Calculated properties

Task: estimate the r²SCAN+rVV10 result for a full inhibitor layer of butylsilane (bound by SiH3(nBu) → SiC4H10* + H2) on bare Ru(0001) (1.57 nm² cell, 6.3 molecules per nm²).
Answer: average total Bader charge of the largest chemisorbed fragment of a molecule 0.41 e

Q: What does optB88-vdW//r²SCAN+rVV10 give for the reaction RuCp2 → Ru(C5H5)* + C5H5* (RuCp2 = bis(cyclopentadienyl)ruthenium) on bare Pnma-NiSi(010) (b < a, c) (in-plane cell area 1.13 nm²) (remark: not checked against measurements; the path was followed in a higher electronic state; the slab has a lower form)?
A: The annealed-surface reaction energy, separated reactants to adsorbed products is -2.51 eV.

Q: What does rev-vdW-DF2//r²SCAN+rVV10 give for the reaction RuO4 → RuO3* + O* at a full inhibitor layer of iodoethane (bound by EtI → C2H5* + I*; 1.7 per nm²), less one molecule per cell, on bare TiN(100) (1.78 nm² cell) (remark: not checked against measurements; its electronic state is in doubt; other bonds change too)?
A: The ΔE_rxn (separated reactants → adsorbed products) is -6.76 eV.

Q: What does r²SCAN+rVV10 give for the reaction Ru(chd)(CO)2* + H2 → Ru(chd)(CO)2(H2) (which leaves the surface) on AlN(0001), with NH2 on three in four of the top Al atoms and NH3 on the rest, carrying the product of Ru(chd)(CO)3 → Ru(chd)(CO)2* + CO (in-plane cell area 1.00 nm²) (remark: the polar slab has an unscreened field; the surface rearranged as it relaxed)?
A: The Bader partial charge on the reacting N atom in the transition-state structure is -1.47 e and the Bader partial charge on the reacting Ru atom in the transition-state structure is 0.77 e.

Task: estimate the transition-state theory on optB88-vdW//r²SCAN+rVV10 result for MoF6 adsorbed on a full inhibitor layer of butylphosphonic acid (bound by BuPO3H2 → PC4H10O3* + ½ H2; 5.4 per nm²) on clean (110) facet of W (in-plane cell area 1.48 nm², pressure of the gas 10 Pa) (remark: not checked against measurements; each molecule is taken to wait as the bound ion; the adsorbed precursor is ionized, so this holds only at about one per cell; with estimated vibrations).
Answer: log10 of the equilibrium fractional coverage by the intact molecule at 400 °C, ignoring reactions 0.0

Q: What does transition-state theory on ωB97M-V//r²SCAN+rVV10 give for the reaction [C5HF6O2]* + HfCl4 → Cl* + [C5HF6O2]HfCl3* at a full inhibitor layer of hexafluoroacetylacetone (enol) (bound by Hhfac + OH* → C5HO2F6* + H2O; 2.5 per nm²), less one molecule per cell, on amorphous HfO2 film surface with an areal OH density of 6.7/nm² (in-plane cell area 1.19 nm², pressure of the gas 10 Pa) (remark: not checked against measurements; a lower path may exist; from a constrained structure, not a true saddle; one patch of a glass that a learned potential made; the reference layer relaxed to a lower form; the top may be a constrained point on the way into the layer; the top of the way in, as none of the reaction's own was located; with estimated vibrations)?
A: The lg(k/s⁻¹) for the reaction starting from the adsorbed state, 250 °C is 2.7.

Q: What does r²SCAN+rVV10 give for the reaction Ru(EtCp)* + H2 → RuH(EtCp)* + H* (with that H on an atom that held the fragment) on amorphous WO3 with 4.1 OH per nm² (a model of tungsten's native oxide), carrying the product of O-H* + Ru(EtCp)(dmpd) → O-Ru(EtCp)* + Hdmpd (in-plane cell area 1.46 nm²) (remark: one patch of a glass that a learned potential made; the precursor's own reaction is doubtful; the reference surface relaxed to a lower form)?
A: The final-state (FS) bond length of the new H–O bond is 0.97 Å and the final-state (FS) bond length of the new Ru–H bond is 1.59 Å.

Task: estimate the HSE06-D3(BJ)//r²SCAN+rVV10 result for the reaction MoOCl4* + H2 → MoHOCl3* + HCl on amorphous MoO3 with 4.1 OH per nm² (a model of molybdenum's native oxide), carrying the product of O-H* + MoCl5 → O-MoCl4* + HCl (with that O pulled off the surface) (in-plane cell area 1.46 nm²) (remark: not checked against measurements; an approximate top, which may be no true saddle; one patch of a glass that a learned potential made; the precursor's own reaction is doubtful).
Answer: transition-state energy referenced to the reactants at infinite separation 1.29 eV

Q: What does transition-state theory on r²SCAN+rVV10 give for the reaction Ru(EtCp)* + H2 → RuH(EtCp)* + H* (with that H on an atom that held the fragment) on amorphous Al2O3 with 7.2 OH per nm² after the reaction O-H* + Ru(EtCp)(NC4H4) → O-Ru(EtCp)* + pyrrole (in-plane cell area 1.11 nm², pressure of the gas 10 Pa) (remark: not checked against measurements; one patch of a glass that a learned potential made; the precursor's own reaction is doubtful; the product can fall back, so it assumes a further step that takes 1 s; the reference surface relaxed to a lower form; the slab has a lower form)?
A: The log10(r_net / s⁻¹) per site at 150 °C, competing reactions neglected is -20.2, the log10(r_net / s⁻¹) per site at 250 °C, competing reactions neglected is -18.3, the log10(r_net / s⁻¹) per site at 350 °C, competing reactions neglected is -17.1 and the log10(r_net / s⁻¹) per site at 450 °C, competing reactions neglected is -16.2.

Q: What does transition-state theory on r²SCAN+rVV10 give for the reaction O-[C3H9Si]* + Cu(hfac)2 → O-Cu(hfac)* + [C3H9Si]hfac (Cu(hfac)2 = bis(hexafluoroacetylacetonato)copper) at a full inhibitor layer of (dimethylamino)trimethylsilane (bound by SiMe3(NMe2) + H* → SiC3H9* + C2H7N; 2.8 per nm²), less one molecule per cell, on amorphous SiO2 film surface with an areal OH density of 4.1/nm² (in-plane cell area 1.45 nm², pressure of the gas 10 Pa) (remark: not checked against measurements; from a constrained structure, not a true saddle; one patch of a glass that a learned potential made; the slab has a lower form; with estimated vibrations)?
A: The log10(r_net / s⁻¹) per site at 150 °C, competing reactions neglected is -15.5, the log10(r_net / s⁻¹) per site at 250 °C, competing reactions neglected is -13.0 and the log10(r_net / s⁻¹) per site at 350 °C, competing reactions neglected is -11.3.

Q: What does r²SCAN+rVV10 give for bis(ethylcyclopentadienyl)ruthenium adsorbed on a full inhibitor layer of 1-hexene (bound by BuCHCH2 → C6H11* + ½ H2; 2.7 per nm²) on clean (111) facet of Cu (in-plane cell area 1.48 nm²) (remark: not checked against measurements)?
A: The energy change on adsorption of the intact molecule (negative if bound) is -0.90 eV.

Task: estimate the transition-state theory on HSE06-D3(BJ)//r²SCAN+rVV10 result for the reaction MoOF3* + H2 → MoHF3(OH)* on O-MoOF3*-bearing hydroxylated monoclinic ZrO2(-111) (4.5 bridging OH per nm²), from O-H* + MoOF4 → O-MoOF3* + HF (in-plane cell area 1.33 nm², pressure of the gas 10 Pa) (remark: not checked against measurements; includes a rearrangement of the surface; with estimated vibrations).
Answer: lg(k/s⁻¹) for the reaction starting from the adsorbed state, 250 °C -1.9

Task: estimate the RPBE//r²SCAN+rVV10 result for the reaction C8H17S* → C8H16 + SH* at a full inhibitor layer of 1-octanethiol (bound by OctSH → C8H17S* + ½ H2; 5.9 per nm²) on clean (110) facet of Mo (in-plane cell area 1.54 nm²) (remark: r2SCAN+rVV10 missed its lab check on layers' densities and losses; a higher saddle may lie on the way).
Answer: activation barrier 2.03 eV

Q: What does optB88-vdW//r²SCAN+rVV10 give for the reaction C4H9S* → C4H9* + S* at a full inhibitor layer of butanethiol (bound by BuSH → C4H9S* + H*; 3.6 per nm²) on bare CoSi2(111), ending in a Si-Co-Si trilayer (1.10 nm² cell) (remark: r2SCAN+rVV10 missed its lab check on layers' densities and losses)?
A: The activation barrier is 1.34 eV.

Q: What does transition-state theory on optB88-vdW//r²SCAN+rVV10 give for the reaction Ru(dmbd)(CO)3 → Ru(dmbd)(CO)2* + CO (Ru(dmbd)(CO)3 = tricarbonyl(2,3-dimethylbutadiene)ruthenium) on (0001)-oriented 4H-SiC whose topmost Si atoms each carry one chemisorbed H (in-plane cell area 0.98 nm², pressure of the gas 10 Pa) (remark: r2SCAN+rVV10 missed its lab check on sticking probabilities; on the hexagonally stacked one of this polytype's two terraces)?
A: The Arrhenius activation energy for reaction from the adsorbed state (250 °C) is 1.60 eV, the lg(k/s⁻¹) for the reaction starting from the adsorbed state, 250 °C is -1.8, the common logarithm of the rate coefficient for the reverse process (per second) at 250 °C is 9.8 and the base-10 logarithm of the reactive sticking coefficient, 250 °C is -14.6.

Task: estimate the rev-vdW-DF2//r²SCAN+rVV10 result for MoO2Cl2 adsorbed on a full inhibitor layer of (dimethylamino)trimethylsilane (bound by SiMe3(NMe2) → SiC5H14N* + ½ H2; 1.9 per nm²), less one molecule per cell, on bare cubic TaN(100), distorted (in-plane cell area 1.54 nm²) (remark: not checked against measurements; a better pose may have been missed; its electronic state is in doubt; the ideal slab's distortion is peculiar to this cell).
Answer: energy change on adsorption of the intact molecule (negative if bound) -4.84 eV